Simulation summary

Q: What does r2SCAN give for LuAgPb in P-62m?
A: The number of electrons in occupied 5d states per Lu atom is 2.1, the band center ε_5d − E<sub>F</sub> of occupied Lu states is -2.65 eV, the number of electrons in occupied 4f states per Lu atom is 14, the band center ε_4f − E<sub>F</sub> of occupied Lu states is -6.05 eV, the number of electrons in occupied 4d states per Ag atom is 9.8 and the band center ε_4d − E<sub>F</sub> of occupied Ag states is -5.37 eV.